Simulation summary

| formula | symmetry | system | functional | result |
|---|---|---|---|---|
| CaCu₂O₃ | Pmmn | uniaxial strain ∥ [100]: -3% | PET-OMAD-S (machine-learned potential) | energy relative to the unstrained structure 3.967 meV atom⁻¹; axial stress under uniaxial loading (tensile positive) -2.783 GPa |
| In₅Sn₂ | C2/m | uniaxial strain ∥ [100]: +1% | GGA-PBEsol | energy relative to the unstrained structure 0.276 meV atom⁻¹; axial stress under uniaxial loading (tensile positive) 0.591 GPa |
| Pb₇SnS₆Se₂ | P2/m | +1.5% (100) biaxial strain | MACE-MPA-0 (machine-learned potential) | energy relative to the unstrained structure 3.195 meV atom⁻¹; average in-plane normal stress (+ tensile, − compressive) 1.214 GPa |
| 4H-ZnS | P6₃mc | +2% uniaxial deformation along [0001], cell otherwise fixed | SevenNet-l3i5 (machine-learned potential) | energy relative to the unstrained structure 3.102 meV atom⁻¹; axial stress under uniaxial loading (tensile positive) 2.417 GPa |
| LiCo₂IO₆ | R3 | +0.75% (101̄0) biaxial strain | r2SCAN meta-GGA | energy relative to the unstrained structure 0.662 meV atom⁻¹; average in-plane normal stress (+ tensile, − compressive) 1.745 GPa |
| Pb₂CdBr₆ | P3̄1m | uniaxial strain ∥ [112̄0]: -1% | r2SCAN+rVV10 | energy relative to the unstrained structure 0.309 meV atom⁻¹; axial stress under uniaxial loading (tensile positive) -0.252 GPa |
| Mg₂PtPd₃ | Cmmm | +1.5% (001) biaxial strain | PET-OMat-S (machine-learned potential) | energy relative to the unstrained structure 1.921 meV atom⁻¹; average in-plane normal stress (+ tensile, − compressive) 1.242 GPa |
| Al₇PSb₆ | I4̄m2 | +1.5% uniaxial deformation along [100], cell otherwise fixed | N12 | energy relative to the unstrained structure 2.007 meV atom⁻¹; axial stress under uniaxial loading (tensile positive) 1.601 GPa |
| CdSn₄Se₅ | I4/m | -1.5% (001) biaxial strain | PET-OMAD-S (machine-learned potential) | energy relative to the unstrained structure 5.272 meV atom⁻¹; average in-plane normal stress (+ tensile, − compressive) -2.274 GPa |
| Ge₆SnSi₃C₆ | Pm | -1% (001) biaxial strain | PET-OMat-S (machine-learned potential) | energy relative to the unstrained structure 3.092 meV atom⁻¹; average in-plane normal stress (+ tensile, − compressive) -3.461 GPa |
| tetragonal Cu₂CdGeSe₄ | - | -2% (001) biaxial strain | PET-OMat-S (machine-learned potential) | energy relative to the unstrained structure 4.058 meV atom⁻¹; average in-plane normal stress (+ tensile, − compressive) -1.418 GPa |
| NbAs | I41md | +2.25% shear strain between [001] and [110] | HISS | energy relative to the unstrained structure 2.013 meV atom⁻¹; shear component of the stress tensor 1.874 GPa |